Crystal & Space group & System & Functional & Remark & net magnetic moment μ [μB/atom] & observed \\
\hline
CsCl-type CoSi & Pm$\bar{3}$m & - & DFT-LDA & - & 0.2 & - \\
Mn$_2$RuGa & P4/mmm & - & r2SCAN meta-GGA & - & 0.0 & Mn2RuGa (C1b, F-43m): saturation moment per atom = 0.1 μB (cubic film) \\
CrAsSe4 & C2/m & spins up-up-down & rev-vdW-DF2 & - & 0.1 & - \\
Tl$_2$MnSiS$_4$ & I$\bar{4}$2m & - & r2SCAN meta-GGA & - & 0.0 & - \\
Ti2Co3Al & P4/mmm & - & DFT (PBEsol) & - & 0.3 & - \\
Au$_2$CoSn & P4/mmm & - & AM05+SOC & - & 0.4 & - \\
PbSrCrSnO$_6$ & F$\bar{4}$3m & - & r2SCAN meta-GGA & - & 0.2 & - \\
Ta$_2$Re$_2$S$_3$Te$_5$ & P3m1 & - & HSE06 hybrid DFT & doubtful & 0.2 & - \\